PBEsol+U gives rhombohedral Ca2TiSnO6 (R3) an electron band mass of 0.76 m_0. PBEsol predicts that monoclinic AuCoNi2Sn4 (P2/m) has a crystal density of 9.826 g/cm^3, an average nearest-neighbor distance of 2.543 Å, a lattice parameter along the a axis of 5.156 Å, a b of 3.972 Å, a length of lattice vector c of 7.000 Å and an angle between the a and c axes of the conventional cell of 90.76 deg.